Simulation summary

## amorphous InGaZnO_x (In/Ga/Zn molar ratio 2/3/1), O atom (bonded to 2 In, 1 Ga and 1 Zn at 1.83 to 2.22 Å), undefected host, quenched structure no. 8
r²SCAN with semicore states results
remark: such values missed their lab check; a learned potential made the glass; the sign means little, as η is near 1
¹⁷O QCC (C_Q): 2.40 MHz

## amorphous In-Ga-Zn oxide (In:Ga:Zn = 1:2:1), O atom (bonded to 1 In, 2 Ga and 1 Zn; 3.47 Å from the defect) at interstitial H (charge +1; as a hydroxyl; nearest metals Ga at 2.4 Å, Zn at 2.6 Å, Ga at 2.7 Å, Ga at 3.3 Å and In at 3.4 Å)
DFT (r2SCAN) results
remark: such values missed their lab check; a learned potential made the glass
¹⁷O QCC (C_Q): 2.68 MHz
η_Q: 0.72

## hexagonal La2O3 (space group P-3m1), Hf on La's site next to a vacancy of O, in its lowest form at each charge
DFT (r2SCAN) results
remark: not checked against measurements
relaxation volume for q = +3, E_F at the VBM: -3.1 Å3
relaxation volume (charge state +3, electron reservoir at the CBM): -2.2 Å3
sensitivity of the defect formation energy to biaxial tensile strain in the (001) plane, charge state +3, electron chemical potential at the VBM: 237 meV/%
lowest slope of formation energy vs. tensile strain among defect orientations, uniaxial stress along [100], charge +3, Fermi level at the valence band maximum: 45 meV/%
maximum strain derivative of the defect formation energy over orientations, uniaxial tension along [100], charge state +3, Fermi level at the VBM: 47 meV/%

## GaAlSb2 (space group P-4m2), Pd_Ga center, atomically ordered alloy
r²SCAN+rVV10 results
remark: this charge state isn't settled
net atomic charge of Pd from Bader analysis, defect charge state -1: -0.47 e